Calculated properties

a-InGaZnO₄ (cooling rate 270 K/ps), H atom (neighbours Ga at 1.63 Å (which has 3 O), Zn at 1.88 Å (3 O); nearest O at 2.71 and 2.74 Å) at an O vacancy holding two H (charge 0; as two H on metals; the missing O was bonded to 2 Ga and 1 Zn; nearest metals Zn at 1.8 Å, Ga at 2.0 Å, Ga at 2.2 Å, In at 3.6 Å and Zn at 3.7 Å) by HSE06 on r2SCAN geometries (remark: such values missed their lab check, which had only other elements; a learned potential made the glass; includes a lasting rearrangement of the glass) → C_Q(²H) 0.070 MHz, η (EFG) 0.32